First-principles data

wurtzite AlN in P63mc, Mn on Al's site, charge -1, spin 5/2, about C3v symmetry, nucleus: Al with 4 N at 1.85 to 1.90 Å, 3.09 Å from the atom with the most spin, mean of 3 alike
functional: DD-PBE0 on HSE06 geometries
²⁷Al nuclear quadrupole coupling constant (NQCC): -2.68 MHz
site spin magnetisation (Voronoi-cell integration): 0.007 electrons

alpha-aluminum oxide in R-3c, no. 167, point defect Mo(Al), charge +1, spin 1, about C1 symmetry, nucleus: Al with 6 O at 1.85 to 1.97 Å, 3.27 Å from the atom with the most spin
functional: r2SCAN on HSE06 geometries
²⁷Al nuclear quadrupole coupling constant (NQCC): 1.48 MHz
site spin magnetisation (Voronoi-cell integration): 0.004 electrons